{"formula": "baddeleyite-type hafnium dioxide", "case": "Sc_Hf-S_O complex, charge 0, spin 1/2, on the O site with 3 Hf at a mean 2.08 Å, about C1 symmetry, nucleus: O with 2 Hf at 2.04 to 2.07 Å and 1 Sc at 2.25 Å, 2.35 Å from the atom with the most spin", "xc": "HSE", "remark": "this charge is never the stable one", "p-projected spin magnetization within the atom's PAW sphere [electrons]": 0.240}
{"formula": "α-Al2O3", "sg": "R-3c", "case": "Be on Al's site, charge +2, spin 3/2, about C3 symmetry, nucleus: O with 1 Be at 1.58 Å and 3 Al at 1.88 to 2.05 Å, 2.76 Å from the atom with the most spin, mean of 3 alike", "xc": "HSE", "p-projected spin magnetization within the atom's PAW sphere [electrons]": 0.032}
{"formula": "monoclinic zirconium oxide", "sg": "P21/c", "case": "Ga_Zr, charge +2, spin 3/2, about C1 symmetry, nucleus: O with 3 Zr at 2.06 to 2.14 Å, 4.72 Å from the atom with the most spin", "xc": "HSE", "remark": "a lower, rearranged state exists", "p-projected spin magnetization within the atom's PAW sphere [electrons]": 0.056}
{"formula": "ordered Hf0.5Zr0.5O2", "sg": "Pc", "case": "Fe_Hf, polar orthorhombic phase, Hf and Zr in alternate (001) planes, charge +1, spin 5/2, about C1 symmetry, nucleus: O with 1 Fe at 2.16 Å, 1 Hf at 2.29 Å and 1 Zr at 2.33 Å, 2.16 Å from the atom with the most spin", "xc": "HSE", "remark": "a lower, rearranged state exists", "p-projected spin magnetization within the atom's PAW sphere [electrons]": 0.749}
{"formula": "monoclinic gallia", "case": "Sn_Ga-C_O complex, charge 0, spin 1/2, on the Ga site with 6 O at a mean 2.00 Å and the O site with 3 Ga at a mean 1.87 Å, about Cs symmetry, nucleus: O with 3 Ga at 1.84 to 1.96 Å, 2.75 Å from the atom with the most spin", "xc": "HSE", "remark": "this charge is never the stable one", "p-projected spin magnetization within the atom's PAW sphere [electrons]": 0.035}
{"formula": "w-aluminum nitride", "case": "Zn_Al-Ge_Al complex, charge +1, spin 1/2, about C1 symmetry, nucleus: N with 3 Al at 1.85 to 1.89 Å and 1 Zn at 1.95 Å, 3.29 Å from the atom with the most spin", "xc": "HSE", "p-projected spin magnetization within the atom's PAW sphere [electrons]": 0.048}
{"formula": "wurtzite gallium(III) nitride", "sg": "P63mc", "case": "F_i-Ca_Ga complex, charge -1, spin 1/2, about C1 symmetry, nucleus: N with 3 Ga at 1.89 to 2.04 Å and 1 Ca at 2.40 Å, with the most spin", "xc": "HSE", "p-projected spin magnetization within the atom's PAW sphere [electrons]": 0.524}
{"formula": "hexagonal boron nitride", "case": "Be_B, at the measured lattice, charge 0, spin 1/2, about C2v symmetry, nucleus: N with 3 B at 1.44 to 1.45 Å, 4.24 Å from the atom with the most spin", "xc": "HSE", "p-projected spin magnetization within the atom's PAW sphere [electrons]": 0.031}